Formula & Symmetry & System & Theory & Remark & Formation energy [eV] \\
\hline
Mg$_{14}$AgIn & #123 & neutral vacancy on the magnesium sublattice (site 2 of 5), 32-atom cell, chemical potentials of the pure elements & r²SCAN+rVV10 & doubtful: it includes the strain energy of another functional's geometry & 1.02 \\
Co$_4$PtNi$_4$ & #139 & neutral vacancy on the nickel sublattice, 27-atom cell, chemical potentials of the pure elements & PET-OMat-S (machine-learned potential) & - & 1.64 \\
La$_2$Ni$_3$P$_4$ & #115 & neutral vacancy on the lanthanum sublattice, 36-atom cell, chemical potentials of the pure elements & DFT (LDA) & doubtful: it includes the strain energy of another functional's geometry & 5.34 \\
Mn$_4$Co$_3$ & #148 & neutral manganese-on-cobalt antisite, 28-atom host supercell, Co-rich regime & DFT (r2SCAN) & - & 1.20 \\
Sc$_4$SnC$_2$Se & #187 & neutral vacancy on the carbon sublattice, 32-atom cell, chemical potentials of the pure elements & DFT-PBEsol & - & 1.55 \\
Ca3Mg2Ga4 & C2/m & neutral H interstitial, 27-atom cell, from the pure elements & hybrid DFT (HSE06) & doubtful: it includes the strain energy of another functional's geometry & -0.29 \\
Ti$_2$MoPd & #225 & neutral vacancy on the titanium sublattice, 32-atom cell, chemical potentials of the pure elements & hybrid DFT (HSE06) & doubtful: it includes the strain energy of another functional's geometry & 3.92 \\
Ba4Ag3Cu & Pmm2 & neutral Ba vacancy (next to 5 Ag and 2 Cu), 32-atom cell, from the pure elements & hybrid DFT (HSE06) & doubtful: it includes the strain energy of another functional's geometry & 1.49 \\
La$_2$SeF$_2$Cl$_2$ & #166 & neutral vacancy on the lanthanum sublattice, 28-atom cell, chemical potentials of the pure elements & HSE06+D3(BJ) & doubtful: it includes the strain energy of another functional's geometry & 10.53 \\
CaNi4Sb2 & P42/mnm & neutral Ca vacancy, 28-atom cell, from the pure elements & DFT-PBEsol & - & 2.14 \\
Ba$_3$ScNb$_2$O$_9$ & #164 & neutral vacancy on the niobium sublattice, 30-atom cell, chemical potentials of the pure elements & MACE-MPA-0 (machine-learned potential) & - & 10.15 \\
AgGa$_6$Sn & #123 & neutral gallium-on-silver antisite, 32-atom cell, chemical potentials of the pure elements & r²SCAN+rVV10 & doubtful & -0.14 \\
AgGaGeSe4 & I-4 & neutral Ga vacancy, 56-atom cell, from the pure elements & hybrid DFT (HSE06) & doubtful: it includes the strain energy of another functional's geometry & 3.70 \\
MgAgSn & #216 & neutral magnesium-on-silver antisite, 24-atom cell, chemical potentials of the pure elements & SevenNet-l3i5 (machine-learned potential) & - & 0.42 \\
HfSn$_3$S$_6$Se$_2$ & #156 & neutral tin self-interstitial, 36-atom cell, chemical potentials of the pure elements & r²SCAN+D3(BJ) & - & 0.74 \\
RbKZnGe & #38 & neutral potassium self-interstitial, 32-atom cell, chemical potentials of the pure elements & r²SCAN+rVV10 & - & 1.54 \\
CaSb$_3$ & #12 & neutral interstitial oxygen, 32-atom host supercell, Sb-rich regime & MS-B86bl & doubtful: it includes the strain energy of another functional's geometry & -2.43 \\
Ba2MgP2 & Ibam & neutral Li interstitial, 30-atom cell, from the pure elements & DFT (LDA) & doubtful: it includes the strain energy of another functional's geometry & 0.12 \\
NbWS$_3$Se & #6 & neutral vacancy on the tungsten sublattice, 36-atom cell, chemical potentials of the pure elements & rVV10 & - & 4.60 \\
Ca$_2$Ag$_3$AlSn$_4$ & #115 & neutral vacancy on the silver sublattice (5-fold site), 30-atom cell, chemical potentials of the pure elements & r²SCAN+rVV10 & - & 0.28 \\
ordered Cs$_{0.75}$K$_{0.25}$Cl & #65 & neutral vacancy on the potassium sublattice, 32-atom cell, chemical potentials of the pure elements & hybrid DFT (HSE06) & doubtful: it includes the strain energy of another functional's geometry & 5.91 \\
PtCuTe$_4$ & #10 & neutral vacancy on the copper sublattice, 48-atom cell, chemical potentials of the pure elements & SCAN+rVV10 & doubtful: it includes the strain energy of another functional's geometry & 0.77 \\
Pb$_3$Zr$_2$TiO$_9$ & #156 & neutral vacancy on the zirconium sublattice (site 2 of 2), 30-atom cell, chemical potentials of the pure elements & SevenNet-0+D3(BJ) (machine-learned potential) & - & 14.30 \\
CaCO3-IIIb & P-1 & neutral O vacancy (site 4 of 6), 40-atom cell, from the pure elements & DFT (r2SCAN) & - & 4.93 \\
SrIn$_5$ & #191 & neutral vacancy on the strontium sublattice, 36-atom host supercell, Sr-rich regime & DFT (r2SCAN) & doubtful & 2.14 \\
In$_6$NP$_2$As$_3$ & #1 & neutral vacancy on the phosphorus sublattice (site 2 of 2), 24-atom cell, chemical potentials of the pure elements & DFT (LDA) & doubtful: it includes the strain energy of another functional's geometry & 2.16 \\
MgZnSnO$_4$ & #74 & neutral vacancy on the oxygen sublattice (next to 1 Mg, 2 Sn and 1 Zn), 28-atom cell, chemical potentials of the pure elements & DFT (LDA) & doubtful: it includes the strain energy of another functional's geometry & 4.89 \\
SrMg$_4$Zn & #51 & neutral zinc-on-magnesium antisite (next to 2 Zn), 24-atom cell, chemical potentials of the pure elements & DFT-PBEsol & - & 0.04 \\
ordered NbW$_{0.5}$Mo$_{0.5}$Si$_4$ & #35 & neutral tungsten-on-silicon antisite (next to 1 Mo, 4 Nb and 5 Si), 36-atom cell, chemical potentials of the pure elements & MACE-MPA-0 (machine-learned potential) & - & 2.95 \\
Pd$_3$NiS$_4$ & #84 & neutral vacancy on the sulfur sublattice, 32-atom cell, chemical potentials of the pure elements & SevenNet-l3i5 (machine-learned potential) & - & 2.00 \\
Ta$_2$MoCo$_8$Ni & #156 & neutral vacancy on the cobalt sublattice (next to 12 Co, 3 Mo and 1 Ta), 36-atom cell, chemical potentials of the pure elements & PET-OMat-S (machine-learned potential) & - & 1.99 \\
Zr8C3N2 & C2/m & neutral O interstitial, 26-atom cell, from the pure elements & hybrid DFT (HSE06) & doubtful: it includes the strain energy of another functional's geometry & -5.60 \\